Computed values

Task: estimate the hybrid DFT (HSE06) result for an Al-for-Ga substitution adjacent to a native N interstitial in wurtzite gallium(III) nitride [P6$_3$mc] (charge +2, spin 1/2, about C1 symmetry, nucleus: N with 4 Ga at 1.88 to 1.95 Å, 3.84 Å from the atom with the most spin).
Answer: isotropic ¹⁴N hyperfine coupling a 5.68 MHz, axial ¹⁴N hyperfine coupling b (A∥ = a + 2b) 1.64 MHz, quadrupole coupling eQVzz/h of ¹⁴N 0.65 MHz, field-gradient asymmetry η 0.32, net spin on the atom (in its Voronoi cell) 0.029 electrons and net s spin on the atom (in its PAW sphere) 0.002 electrons

Q: What does hybrid DFT (HSE06) give for a N-for-O substitution adjacent to a N-for-O substitution in α-quartz silicon dioxide (charge +1, spin 1/2, about C1 symmetry, nucleus: N with 1 N at 1.38 Å and 2 Si at 1.85 to 1.86 Å, part of the defect, 1.38 Å from the atom with the most spin)?
A: The isotropic ¹⁴N hyperfine coupling a is 21.6 MHz, the axial ¹⁴N hyperfine coupling b (A∥ = a + 2b) is 24.6 MHz, the quadrupole coupling eQVzz/h of ¹⁴N is 3.90 MHz, the field-gradient asymmetry η is 0.32, the net spin on the atom (in its Voronoi cell) is 0.452 electrons and the net s spin on the atom (in its PAW sphere) is 0.013 electrons.

Task: estimate the PBEsol on HSE06 geometries result for a Ge-for-Si substitution adjacent to a Si monovacancy in β-silicon nitride (charge -1, spin 1/2, about C1 symmetry, nucleus: N with 2 Si at 1.63 Å, 3.17 Å from the atom with the most spin).
Answer: isotropic ¹⁴N hyperfine coupling a 14.2 MHz, axial ¹⁴N hyperfine coupling b (A∥ = a + 2b) 4.10 MHz, quadrupole coupling eQVzz/h of ¹⁴N 0.67 MHz and net spin on the atom (in its Voronoi cell) 0.092 electrons

Q: What does r2SCAN on HSE06 geometries give for a N monovacancy in w-aluminum nitride (charge +2, spin 1/2, about C3v symmetry, nucleus: N with 4 Al at 1.82 to 1.93 Å, 3.17 Å from the atom with the most spin, mean of 3 alike) (remark: in a test radical the isotropic part was over 25% off the all-electron value)?
A: The isotropic ¹⁴N hyperfine coupling a is 2.83 MHz and the axial ¹⁴N hyperfine coupling b (A∥ = a + 2b) is 1.03 MHz.

Task: estimate the r2SCAN on HSE06 geometries result for a Cu-for-Si substitution in sinoite (disilicon dinitride oxide) (charge +1, spin 2, about C1 symmetry, nucleus: N with 2 Si at 1.74 to 1.75 Å and 1 Cu at 1.97 Å, 1.97 Å from the atom with the most spin) (remark: in a test radical the isotropic part was over 25% off the all-electron value).
Answer: isotropic ¹⁴N hyperfine coupling a 19.0 MHz and axial ¹⁴N hyperfine coupling b (A∥ = a + 2b) 7.81 MHz

Q: What does r2SCAN on HSE06 geometries give for a vacancy of B in BN [F-43m] (charge -1, spin 1, about Cs symmetry, nucleus: N with 4 B at 1.56 to 1.58 Å, 2.44 Å from the atom with the most spin, mean of 2 alike) (remark: in a test radical the isotropic part was over 25% off the all-electron value)?
A: The isotropic ¹⁴N hyperfine coupling a is 3.96 MHz and the axial ¹⁴N hyperfine coupling b (A∥ = a + 2b) is 1.30 MHz.

Task: estimate the hybrid DFT (HSE06) result for a N-for-O substitution in rutile stannic oxide [P4$_2$/mnm] (charge +1, spin 1, about Cs symmetry, nucleus: N with 3 Sn at 2.14 to 2.43 Å, part of the defect and with the most spin) (remark: this charge is never the stable one).
Answer: isotropic ¹⁴N hyperfine coupling a 17.8 MHz, axial ¹⁴N hyperfine coupling b (A∥ = a + 2b) -19.9 MHz, quadrupole coupling eQVzz/h of ¹⁴N -5.18 MHz, field-gradient asymmetry η 0.23, net spin on the atom (in its Voronoi cell) 1.670 electrons and net s spin on the atom (in its PAW sphere) 0.034 electrons

Task: estimate the hybrid DFT (HSE06) result for N on O's site in ZrSiO4 [I41/amd] (charge 0, spin 1/2, about Cs symmetry, nucleus: N with 1 Si at 1.71 Å and 2 Zr at 2.19 to 2.28 Å, part of the defect and with the most spin).
Answer: isotropic ¹⁴N hyperfine coupling a 21.6 MHz, axial ¹⁴N hyperfine coupling b (A∥ = a + 2b) 38.4 MHz, quadrupole coupling eQVzz/h of ¹⁴N 6.01 MHz, field-gradient asymmetry η 0.23, net spin on the atom (in its Voronoi cell) 0.869 electrons and net s spin on the atom (in its PAW sphere) 0.018 electrons

Task: estimate the DD-PBE0 on HSE06 geometries result for a N-for-O substitution adjacent to H in an interstitial position in monoclinic hafnium dioxide [P2$_1$/c] (charge +1, spin 1/2, on the O site with 3 Hf at a mean 2.08 Å, about C1 symmetry, nucleus: N with 1 H at 1.03 Å and 3 Hf at 2.17 to 2.50 Å, part of the defect and with the most spin) (remark: this charge is never the stable one).
Answer: isotropic ¹⁴N hyperfine coupling a 22.9 MHz, axial ¹⁴N hyperfine coupling b (A∥ = a + 2b) 36.3 MHz and net spin on the atom (in its Voronoi cell) 0.709 electrons

Q: What does r2SCAN on HSE06 geometries give for an As-for-Si substitution adjacent to a N-for-C substitution in 4H-silicon carbide (4H polytype, charge +1, spin 1/2, on the hexagonal site of C and the quasi-cubic site of Si, about Cs symmetry, nucleus: N with 3 Si at 1.80 to 1.81 Å, part of the defect, 2.39 Å from the atom with the most spin) (remark: in a test radical the isotropic part was over 25% off the all-electron value)?
A: The isotropic ¹⁴N hyperfine coupling a is 77.7 MHz and the axial ¹⁴N hyperfine coupling b (A∥ = a + 2b) is 12.4 MHz.

Task: estimate the hybrid DFT (HSE06) result for C on O's site next to N on O's site in α-Al2O3 [R-3c] (charge 0, spin 1/2, about C1 symmetry, nucleus: N with 1 C at 1.54 Å and 3 Al at 1.84 to 1.95 Å, part of the defect, 1.54 Å from the atom with the most spin).
Answer: isotropic ¹⁴N hyperfine coupling a 0.88 MHz, axial ¹⁴N hyperfine coupling b (A∥ = a + 2b) 4.86 MHz, quadrupole coupling eQVzz/h of ¹⁴N 4.13 MHz, field-gradient asymmetry η 0.51, net spin on the atom (in its Voronoi cell) 0.079 electrons and net s spin on the atom (in its PAW sphere) 0.001 electrons

Task: estimate the hybrid DFT (HSE06) result for N in an interstitial position in ordered Hf$_{0.5}$Zr$_{0.5}$O$_2$ [Pc] (polar orthorhombic phase, Hf and Zr in alternate (001) planes, charge -2, spin 1/2, about C1 symmetry, nucleus: N with 1 O at 2.05 Å, 2 Zr at 2.11 to 2.27 Å and 2 Hf at 2.11 to 2.46 Å, part of the defect and with the most spin) (remark: this charge is never the stable one).
Answer: isotropic ¹⁴N hyperfine coupling a 19.6 MHz, axial ¹⁴N hyperfine coupling b (A∥ = a + 2b) 31.5 MHz, quadrupole coupling eQVzz/h of ¹⁴N 4.70 MHz, field-gradient asymmetry η 0.12, net spin on the atom (in its Voronoi cell) 0.646 electrons and net s spin on the atom (in its PAW sphere) 0.015 electrons

Task: estimate the r2SCAN on HSE06 geometries result for N on C's site next to interstitial H in C [Fd-3m] (charge +1, spin 1/2, about C3v symmetry, nucleus: N with 1 H at 1.07 Å and 3 C at 1.49 Å, part of the defect, 2.27 Å from the atom with the most spin) (remark: in a test radical the isotropic part was over 25% off the all-electron value).
Answer: isotropic ¹⁴N hyperfine coupling a 58.0 MHz and axial ¹⁴N hyperfine coupling b (A∥ = a + 2b) 15.7 MHz

Q: What does DD-PBE0 on HSE06 geometries give for a substitutional N impurity adjacent to a substitutional Pt impurity in c-silicon (charge 0, spin 1/2, about C1 symmetry, nucleus: N with 3 Si at 1.88 Å and 1 Pt at 2.48 Å, part of the defect, 2.48 Å from the atom with the most spin) (remark: this charge is never the stable one)?
A: The isotropic ¹⁴N hyperfine coupling a is -0.12 MHz, the axial ¹⁴N hyperfine coupling b (A∥ = a + 2b) is 0.91 MHz, the quadrupole coupling eQVzz/h of ¹⁴N is -2.02 MHz and the net spin on the atom (in its Voronoi cell) is 0.018 electrons.

Q: What does DD-PBE0 on HSE06 geometries give for F on O's site next to N on O's site in wurtzite ZnO [P63mc] (charge +1, spin 1/2, about Cs symmetry, nucleus: N with 4 Zn at 1.91 to 2.04 Å, part of the defect and with the most spin)?
A: The isotropic ¹⁴N hyperfine coupling a is 18.9 MHz, the axial ¹⁴N hyperfine coupling b (A∥ = a + 2b) is 31.3 MHz, the quadrupole coupling eQVzz/h of ¹⁴N is 5.42 MHz and the net spin on the atom (in its Voronoi cell) is 0.676 electrons.